Computed values

At the DD-r2SCAN level, the complex formed by a tungsten substitutional on indium and a zinc substitutional on indium in c-In2O3 (minimum-energy configuration at every charge state) (remark: not checked against measurements) shows a lowest principal value of the elastic dipole (positive if it expands the crystal) (charge +2, Fermi level at the valence band top) of -6.9 eV, a middle principal value of the elastic dipole (positive if it expands the crystal) (charge +2, Fermi level at the valence band top) of -4.6 eV and a highest principal value of the elastic dipole (positive if it expands the crystal) (charge +2, Fermi level at the valence band top) of -2.4 eV. At the DFT-r2SCAN level, an O atom (bonded to 3 Ga; 3.51 Å from the defect) at an O vacancy (charge +2; the missing O was bonded to 2 Ga and 1 Zn; nearest metals Ga at 1.8 Å, Zn at 1.9 Å, Ga at 2.7 Å, Ga at 2.7 Å and Ga at 3.4 Å) in amorphous In-Ga-Zn oxide (In:Ga:Zn = 2:1:1) (remark: such values missed their lab check; a learned potential made the glass) shows a quadrupole coupling C_Q of ¹⁷O of 5.51 MHz and a field-gradient asymmetry η of 0.52. According to RPBE on rescaled r2SCAN geometries, the interstitial N-N pair in Rh [#225] (108-site supercell, pair separation 4.01 Å, 1 common host neighbor, each N coordinated by 6 Rh) (remark: not checked against measurements) has a binding energy (positive if they attract) of -0.190 eV. At the harmonic transition-state theory on r2SCAN+rVV10//rev-vdW-DF2 level, the elementary reaction WOF4* → WOF3* + F* on Si-terminated WSi2(112) (tetragonal phase) at a preadsorbed Si coverage of 14.5 nm⁻² (1.24 nm² of surface per periodic cell) (remark: the same calculation in rev-vdW-DF2 missed its lab check on clean surfaces' barriers; an adsorbed state may be short-lived; the search may have missed a lower arrangement of the layer; may be too fast, as any rise to the separated fragments isn't counted) shows a log10 of the forward rate constant in s⁻¹ (200 °C) of 8.9, a log10 of the forward rate constant in s⁻¹ (300 °C) of 9.5 and a log10 of the forward rate constant in s⁻¹ (400 °C) of 10.0. According to ωB97M-V//ωB97X-D3(BJ), gaseous Re(HCOO)Cl4 has a ground-state spin multiplicity of 3. At the DD-PBE0 on HSE06 geometries level, F on O's site next to Y on Zr's site in HfZrO4 [Pc] (polar orthorhombic phase, Hf and Zr in alternate (001) planes, charge -1, spin 1/2, on the O site with 1 Hf and 2 Zr at a mean 2.11 Å, about C1 symmetry, nucleus: Hf with 7 O at 2.05 to 2.25 Å, 3.24 Å from the atom with the most spin) (remark: this charge is never the stable one) shows a net spin on the atom (in its Voronoi cell) of 0.069 electrons. At the r2SCAN on HSE06 geometries level, the complex formed by a lithium substitutional on gallium and a manganese substitutional on gallium in alpha-GaN (charge -2, spin 2, about Cs symmetry, nucleus: Ga with 4 N at 1.89 to 1.97 Å, 3.13 Å from the atom with the most spin, mean of 2 alike) shows a quadrupole coupling eQVzz/h of ⁶⁹Ga of -20.8 MHz and a net spin on the atom (in its Voronoi cell) of 0.008 electrons. At the PBEsol on HSE06 geometries level, a palladium substitutional on aluminum in w-AlN (charge -1, spin 1, about Cs symmetry, nucleus: Al with 4 N at 1.85 to 1.91 Å, 3.09 Å from the atom with the most spin, mean of 2 alike) (remark: the isotropic part lacks core polarization) shows an isotropic ²⁷Al hyperfine coupling a of -2.88 MHz and an axial ²⁷Al hyperfine coupling b (A∥ = a + 2b) of 0.38 MHz. According to r2SCAN+rVV10//rev-vdW-DF2, Ru(dmbd) adsorbed on Ru/Si-terminated CsCl-type RuSi(110) precovered with 14.4 Si per nm² (0.97 nm² cell, dmbd: 2,3-dimethylbutadiene) (remark: the same calculation in rev-vdW-DF2 missed its lab check on clean surfaces) has a formation energy (against Ru(s), CH4(g) and H2(g)) of 4.28 eV and a change in adsorption energy from the clean surface (positive if weaker) of -1.20 eV. According to DFT-r2SCAN, an O atom (bonded to 2 Ga and 2 Zn; 3.91 Å from the defect) at interstitial H (charge -1; as a hydroxyl; nearest metals Zn at 2.3 Å, Zn at 2.5 Å, Zn at 2.6 Å, Zn at 2.6 Å and Ga at 2.8 Å) in amorphous gallium zinc oxide with an atomic Ga:Zn ratio of 1:1 (remark: not checked against measurements; a learned potential made the glass; metals trap two of the electrons; without the cell's charged background, about 0.2 eV higher per unit of positive charge; with the core hole its sign may differ) has an initial-state O 1s binding-energy shift (relative to its element's mean in the defect-free film) of 0.06 eV and an initial-state O 1s binding-energy shift (relative to the same atom without the defect) of 0.26 eV. According to HSE06 on r2SCAN geometries, GaAlAs2:C (P-4m2, [C] = 6.8×10²⁰ cm⁻³, 3.12% of As sites) (ordered alloy phase, periodic dopants in the neutral charge state, undoped r2SCAN lattice vectors, spin-orbit effects omitted) (remark: not checked against measurements) has a Fermi level below the valence band edge (undoped host with as many holes in rigid bands) of 0.188 eV and a density of states at the Fermi level (undoped host with as many holes in rigid bands) of 5.7e+21 per eV per cm³. According to r2SCAN+rVV10, an O atom (in C2H6GaO; bonded to C and Ga, and to Ga of the surface; accepting an H bond from O) of the adsorbed product of the step O-GaMe2* + N2O → O-GaMe(OMe)* + N2 (earlier: GaMe3 binds at O-H and loses Me as CH4) on hydroxylated β-Ga2O3(010) at a terminal OH coverage of 5.8 nm⁻² and a bridging OH coverage of 5.8 nm⁻² (adsorbate coverage of 0.73 per nm²) (remark: the product may have lower forms) has a bond length O-C of 1.44 Å, a bond length O-Ga of 1.89 Å, a bond length O-Ga (to the surface) of 2.13 Å, a hydrogen-bond length from H to its acceptor (accepted from O) of 1.82 Å and a height above the adsorbate-free surface's top heavy atom of -0.4 Å.